Simulation summary

Within HSE06 on r²SCAN geometries, a Ga atom (neighbours O at 1.81, 1.91 and 1.96 Å; nearest metal Zn at 3.05 Å; 1.8 Å from the defect) with the most spin in its sphere at an O vacancy (charge +1; the missing O was bonded to 2 Ga and 1 Zn; nearest metals Ga at 1.8 Å, Zn at 2.0 Å, Ga at 2.6 Å, Ga at 3.0 Å and Zn at 3.5 Å) in amorphous phase of InGaZnO<sub>4</sub> (3 K/ps quench) (remark: a learned potential made the glass; this form is never the stable one in HSE06) is found to have a N<sub>s</sub>↑ − N<sub>s</sub>↓ in the atom's PAW sphere of 0.141 electrons, a p-electron spin moment of the atom within its PAW sphere of 0.118 electrons and a n<sub>d</sub>↑ − n<sub>d</sub>↓ in the atom's PAW sphere of 0.005 electrons.
Within HSE06 on r²SCAN geometries, an In atom (neighbours O at 2.10, 2.12, 2.15, 2.17, 2.20 and 2.37 Å; nearest metal Zn at 2.89 Å; 5.36 Å from the defect) at an O vacancy holding one H (charge 0; as H on metal; the missing O was bonded to 2 In and 1 Ga; nearest metals Zn at 1.7 Å, Ga at 1.9 Å, In at 2.4 Å, In at 2.5 Å and In at 3.8 Å) in amorphous indium gallium zinc oxide with an atomic ratio of In:Ga:Zn = 1:2:1 (remark: a learned potential made the glass; it may ionize in a larger cell; this form is never the stable one in HSE06) is found to have a N<sub>s</sub>↑ − N<sub>s</sub>↓ in the atom's PAW sphere of 0.006 electrons, a p-electron spin moment of the atom within its PAW sphere of 0.003 electrons and a n<sub>d</sub>↑ − n<sub>d</sub>↓ in the atom's PAW sphere of 0.001 electrons.
A Zn atom (neighbours O at 1.90, 1.98 and 1.99 Å; H at 1.80 Å; nearest metal Zn at 2.70 Å; 1.8 Å from the defect) at an O vacancy holding one H (charge 0; as H on metal; the missing O was bonded to 1 In, 1 Ga and 1 Zn; nearest metals Zn at 2.0 Å, Ga at 2.2 Å, In at 2.2 Å, Ga at 3.0 Å and Zn at 3.5 Å) in amorphous In-Ga-Zn oxide (In:Ga:Zn = 2:1:1) was studied in HSE06 on r²SCAN geometries (remark: a learned potential made the glass; the structure isn't a minimum in HSE06; it may ionize in a larger cell; this form is never the stable one in HSE06), where its N<sub>s</sub>↑ − N<sub>s</sub>↓ in the atom's PAW sphere equals 0.007 electrons, its p-electron spin moment of the atom within its PAW sphere equals 0.013 electrons and its n<sub>d</sub>↑ − n<sub>d</sub>↓ in the atom's PAW sphere equals 0.004 electrons.
An In atom (neighbours O at 2.13, 2.13, 2.20, 2.24, 2.25 and 2.26 Å; nearest metal Zn at 2.92 Å; 3.12 Å from the defect) at interstitial H (charge 0; as H on metal; nearest metals In at 2.4 Å, Zn at 2.7 Å, Zn at 2.8 Å, Zn at 3.0 Å and In at 3.1 Å) in amorphous indium gallium zinc oxide with an atomic ratio of In:Ga:Zn = 3:1:2 was studied in HSE06 on r²SCAN geometries (remark: a learned potential made the glass; the structure isn't a minimum in HSE06; this form is never the stable one in HSE06), where its N<sub>s</sub>↑ − N<sub>s</sub>↓ in the atom's PAW sphere equals -0.001 electrons, its p-electron spin moment of the atom within its PAW sphere equals -0.001 electrons and its n<sub>d</sub>↑ − n<sub>d</sub>↓ in the atom's PAW sphere equals 0.000 electrons.
Within HSE06 on r²SCAN geometries, a Ga atom (neighbours O at 1.80, 1.80 and 1.92 Å; nearest metal Ga at 2.80 Å; 1.65 Å from the defect) with the most spin in its sphere at an O vacancy holding one H (charge 0; as H on metal; the missing O was bonded to 2 Ga and 1 Zn; nearest metals Ga at 1.6 Å, Ga at 1.8 Å, Zn at 2.1 Å, Ga at 3.2 Å and Ga at 3.3 Å) in amorphous oxide of Ga and Zn in the atomic ratio 2:1 (remark: a learned potential made the glass; this form is never the stable one in HSE06) is found to have a N<sub>s</sub>↑ − N<sub>s</sub>↓ in the atom's PAW sphere of 0.058 electrons, a p-electron spin moment of the atom within its PAW sphere of 0.099 electrons and a n<sub>d</sub>↑ − n<sub>d</sub>↓ in the atom's PAW sphere of 0.016 electrons.
An In atom (neighbours O at 2.10, 2.12, 2.15, 2.24 and 2.32 Å; nearest metal Zn at 2.99 Å; 3.68 Å from the defect) at interstitial H (charge 0; as H on metal; nearest metals Zn at 1.7 Å, Zn at 1.8 Å, In at 2.9 Å, In at 3.3 Å and In at 3.5 Å) in amorphous indium gallium zinc oxide with an atomic ratio of In:Ga:Zn = 2:1:2 was studied in HSE06 on r²SCAN geometries (remark: a learned potential made the glass; the structure isn't a minimum in HSE06; this form is never the stable one in HSE06), where its N<sub>s</sub>↑ − N<sub>s</sub>↓ in the atom's PAW sphere equals -0.001 electrons, its p-electron spin moment of the atom within its PAW sphere equals -0.001 electrons and its n<sub>d</sub>↑ − n<sub>d</sub>↓ in the atom's PAW sphere equals 0.000 electrons.
An O atom (neighbours Zn at 1.89 Å (which has 3 O), Ga at 1.93 Å (4 O), Zn at 2.02 Å (4 O), Zn at 2.31 Å (5 O); 2.36 Å from the defect) at an O vacancy (charge +1; the missing O was bonded to 1 Ga and 2 Zn; nearest metals Ga at 1.8 Å, Zn at 2.1 Å, Zn at 2.3 Å, Zn at 3.2 Å and Ga at 3.4 Å) in amorphous oxide of Ga and Zn in the atomic ratio 1:2 was studied in HSE06 on r²SCAN geometries (remark: a learned potential made the glass; it may ionize in a larger cell; this form is never the stable one in HSE06), where its N<sub>s</sub>↑ − N<sub>s</sub>↓ in the atom's PAW sphere equals 0.014 electrons and its p-electron spin moment of the atom within its PAW sphere equals 0.052 electrons.
Within LAK on r²SCAN geometries, an O atom (neighbours Zn at 1.95 Å (which has 4 O), In at 2.15 Å (6 O), In at 2.22 Å (4 O), In at 2.23 Å (6 O); 3.39 Å from the defect) at an O vacancy (charge +1; the missing O was bonded to 4 In; nearest metals In at 2.0 Å, In at 2.3 Å, In at 2.4 Å, In at 2.8 Å and Zn at 3.7 Å) in amorphous In-Zn oxide (In:Zn = 2:1) (remark: a learned potential made the glass; the structure isn't a minimum in HSE06; it may ionize in a larger cell; this form is never the stable one in HSE06) is found to have a N<sub>s</sub>↑ − N<sub>s</sub>↓ in the atom's PAW sphere of 0.004 electrons and a p-electron spin moment of the atom within its PAW sphere of 0.041 electrons.
Within HSE06 on r²SCAN geometries, a Ga atom (neighbours O at 1.81, 1.86 and 1.87 Å; nearest metal Ga at 2.88 Å; 1.53 Å from the defect) with the most spin in its sphere at an O vacancy (charge +1; the missing O was bonded to 2 Ga and 1 Zn; nearest metals Ga at 1.5 Å, Ga at 1.8 Å, Zn at 2.0 Å, In at 3.2 Å and Zn at 3.2 Å) in amorphous In-Ga-Zn oxide (In:Ga:Zn = 1:1:2) (remark: a learned potential made the glass; the structure isn't a minimum in HSE06; this form is never the stable one in HSE06) is found to have a N<sub>s</sub>↑ − N<sub>s</sub>↓ in the atom's PAW sphere of 0.065 electrons, a p-electron spin moment of the atom within its PAW sphere of 0.106 electrons and a n<sub>d</sub>↑ − n<sub>d</sub>↓ in the atom's PAW sphere of 0.011 electrons.
A Ga atom (neighbours O at 1.88, 1.91, 1.96 and 2.04 Å; H at 1.71 Å; nearest metal Ga at 2.89 Å; 1.71 Å from the defect) at an O vacancy holding one H (charge 0; as H on metal; the missing O was bonded to 3 Ga; nearest metals Ga at 1.7 Å, Ga at 1.9 Å, Ga at 2.1 Å, Ga at 3.4 Å and Ga at 3.5 Å) in amorphous oxide of Ga and Zn in the atomic ratio 5:1 was studied in HSE06 on r²SCAN geometries (remark: a learned potential made the glass; it may ionize in a larger cell; this form is never the stable one in HSE06), where its N<sub>s</sub>↑ − N<sub>s</sub>↓ in the atom's PAW sphere equals 0.039 electrons, its p-electron spin moment of the atom within its PAW sphere equals 0.049 electrons and its n<sub>d</sub>↑ − n<sub>d</sub>↓ in the atom's PAW sphere equals 0.011 electrons.
A Ga atom (neighbours O at 1.83, 1.87 and 1.87 Å; nearest metal Ga at 2.88 Å; 1.87 Å from the defect) with the most spin in its sphere at an O vacancy holding one H (charge 0; as H on metal; the missing O was bonded to 1 In and 2 Ga; nearest metals Ga at 1.6 Å, Ga at 1.9 Å, In at 2.5 Å, Zn at 3.3 Å and In at 3.5 Å) in amorphous indium gallium zinc oxide with an atomic ratio of In:Ga:Zn = 1:3:2 was studied in LAK on r²SCAN geometries (remark: a learned potential made the glass; it may ionize in a larger cell; this form is never the stable one in HSE06), where its N<sub>s</sub>↑ − N<sub>s</sub>↓ in the atom's PAW sphere equals 0.134 electrons, its p-electron spin moment of the atom within its PAW sphere equals 0.114 electrons and its n<sub>d</sub>↑ − n<sub>d</sub>↓ in the atom's PAW sphere equals 0.003 electrons.
An H atom (neighbours Zn at 1.77 Å (which has 4 O), Zn at 1.83 Å (3 O); nearest O at 2.49 and 2.50 Å) with the most spin in its sphere at interstitial H (charge 0; as H on metal; nearest metals Zn at 1.8 Å, Zn at 1.8 Å, Zn at 2.6 Å, Zn at 2.7 Å and Zn at 3.1 Å) in amorphous oxide of Ga and Zn in the atomic ratio 1:5 was studied in LAK on r²SCAN geometries (remark: a learned potential made the glass; the structure isn't a minimum in HSE06; this form is never the stable one in HSE06), where its N<sub>s</sub>↑ − N<sub>s</sub>↓ in the atom's PAW sphere equals 0.158 electrons.
An In atom (neighbours O at 2.07, 2.11, 2.12 and 2.27 Å; nearest metal In at 3.04 Å; 2.11 Å from the defect) at an O vacancy (charge +1; the missing O was bonded to 3 In; nearest metals In at 2.0 Å, In at 2.1 Å, In at 2.5 Å, In at 3.4 Å and In at 3.7 Å) in amorphous In2O3 was studied in DFT-r2SCAN (remark: a learned potential made the glass; this form is never the stable one in HSE06), where its N<sub>s</sub>↑ − N<sub>s</sub>↓ in the atom's PAW sphere equals 0.038 electrons, its p-electron spin moment of the atom within its PAW sphere equals 0.052 electrons and its n<sub>d</sub>↑ − n<sub>d</sub>↓ in the atom's PAW sphere equals 0.011 electrons.
Within HSE06 on r²SCAN geometries, an O atom (neighbours Ga at 1.81 Å (which has 4 O), In at 2.05 Å (6 O), In at 2.09 Å (3 O); 3.72 Å from the defect) at an O vacancy holding one H (charge 0; as H on metal; the missing O was bonded to 2 In and 1 Ga; nearest metals Ga at 1.8 Å, In at 2.2 Å, In at 2.3 Å, Ga at 3.0 Å and Ga at 3.4 Å) in amorphous oxide of In and Ga in the atomic ratio 1:2 (remark: a learned potential made the glass; this form is never the stable one in HSE06) is found to have a N<sub>s</sub>↑ − N<sub>s</sub>↓ in the atom's PAW sphere of 0.009 electrons and a p-electron spin moment of the atom within its PAW sphere of 0.069 electrons.
Within LAK on r²SCAN geometries, an O atom (neighbours Ga at 1.89 Å (which has 3 O), Ga at 1.91 Å (5 O), In at 2.04 Å (6 O); 3.63 Å from the defect) at an O vacancy holding one H (charge 0; as H on metal; the missing O was bonded to 3 Ga; nearest metals Ga at 1.9 Å, Ga at 1.9 Å, Ga at 2.0 Å, Ga at 3.1 Å and Ga at 3.6 Å) in amorphous oxide of In and Ga in the atomic ratio 1:5 (remark: a learned potential made the glass; this form is never the stable one in HSE06) is found to have a N<sub>s</sub>↑ − N<sub>s</sub>↓ in the atom's PAW sphere of 0.007 electrons and a p-electron spin moment of the atom within its PAW sphere of 0.055 electrons.
A Zn atom (neighbours O at 1.92, 1.94 and 2.04 Å; H at 1.84 Å; nearest metal Ga at 2.89 Å; 1.84 Å from the defect) at an O vacancy holding one H (charge 0; as H on metal; the missing O was bonded to 2 Ga and 2 Zn; nearest metals Ga at 1.6 Å, Ga at 1.7 Å, Zn at 2.1 Å, Zn at 2.4 Å and Zn at 2.9 Å) in amorphous Ga-Zn oxide (Ga:Zn = 1:1) was studied in LAK on r²SCAN geometries (remark: a learned potential made the glass; this form is never the stable one in HSE06), where its N<sub>s</sub>↑ − N<sub>s</sub>↓ in the atom's PAW sphere equals 0.008 electrons, its p-electron spin moment of the atom within its PAW sphere equals 0.013 electrons and its n<sub>d</sub>↑ − n<sub>d</sub>↓ in the atom's PAW sphere equals 0.007 electrons.